At the DFT-r2SCAN level, the (311) surface of Sc5O7 (C2/m) shows an electron work function of 1.37 eV.
According to DFT-r2SCAN, the (010) surface of CoNi7Si8 (P-1) (no spin) has an electron work function of 4.69 eV.
At the DFT-r2SCAN level, the (0001) surface of Hf4Ru5In (R-3m) shows an electron work function of 4.30 eV.
At the DFT-r2SCAN level, a (010)-oriented delta-TaNi3 surface (no spin) shows an electron work function of 4.89 eV.
At the DFT-r2SCAN level, a (40-1)-oriented Y6C2N surface (C2/m) shows an electron work function of 3.21 eV.
According to DFT-r2SCAN, a (010)-oriented Er2CuGe6 surface (Amm2) has an electron work function of 4.11 eV.
According to DFT-r2SCAN, a (30-31)-oriented YPt2Zn3 surface (P6/mmm) has an electron work function of 3.90 eV.
At the r2SCAN+rVV10 level, a (100)-oriented rock-salt hafnium(III) nitride surface shows an electron work function of 2.23 eV. When HfN (Fm-3m) is measured, the work function is 3.7 eV.